GLLB-SC predicts that orthorhombic Mg3 S4 Sr1 (Cmmm) has a hole conductivity effective mass (directional harmonic mean) of 0.664 mₑ.

r2SCAN meta-GGA gives ScIn2N3 (P-3m1) (-1% biaxial strain in the (0001) plane) a unit cell dimension a of 3.242 angstrom, a lattice parameter c of 7.966 angstrom, a ρ_calc of 7.250 g/cm³, an average nearest-neighbor distance of 2.284 angstrom, a smallest first-neighbour distance of scandium of 2.253 angstrom and a distance from scandium to the furthest atom in its first coordination sphere of 2.253 angstrom.

SevenNet-l3i5 (machine-learned potential) predicts that orthorhombic Ni1 Pd1 V4 (Cmmm) (+3% equibiaxial strain in (001), other strain components zero) has a lowest zone-center optical phonon frequency (negative if imaginary) of -54.51 cm⁻¹.

r2SCAN meta-GGA gives Sr3Ca3GeS8 (R-3m) a lowest zone-center optical phonon frequency (negative if imaginary) of 73.76 cm⁻¹.

HSE06 hybrid DFT gives hexagonal Cd1 La2 Zn3 (P-6m2) a polycrystalline transverse sound velocity of 1.829 km s⁻¹ and an elastic-constant Debye temperature T_D of 210.1 K.

HSE06 hybrid DFT gives rhombohedral F6 Pb1 Sr1 (R-3m) (remark: without LO-TO splitting) an ω_max(Γ) of 557 cm⁻¹.

rVV10 predicts that trigonal Se6 Sn1 Ta1 Ti1 (P3m1) (-2% isotropic strain within the (10-10) plane) (remark: without LO-TO splitting) has an ω_max(Γ) of 275 cm⁻¹.

MACE-MPA-0 (machine-learned potential) predicts that orthorhombic Au1 Ni1 Sr1 Zn2 (Cmcm) (remark: without LO-TO splitting) has an ω_max(Γ) of 190 cm⁻¹.